Simulation summary

| Crystal | Symmetry | Functional | Result |
|---|---|---|---|
| Ti4TaSi5 | No. 123 | r²SCAN | formation enthalpy -0.42 eV per atom |
| Ba2ZrTaO6 | No. 225 | r²SCAN | electronic density of states near the Fermi level (within about 0.2 eV) 0.203 states/eV per atom; Voigt–Reuss–Hill shear modulus 95.46 GPa; aggregate Young's modulus Y (VRH) 242.8 GPa; c11 343.1 GPa; c12 94.03 GPa; c44 79.82 GPa |